Calculated properties

perovskite SrTiO3:Ba (1 Ba_Sr per 4 f.u.), (001) film at +3% biaxial strain, space group Pm, pseudocubic axes a ≤ b by PBEsol (remark: not checked against measurements; for one orientation of the dopants; the cell is polar, so this may be a frozen ferroelectric's response; omits the quantum motion that keeps real SrTiO3 non-polar; includes local shifts around the defects) => formal-charge ionic polarization 32.6 μC cm⁻²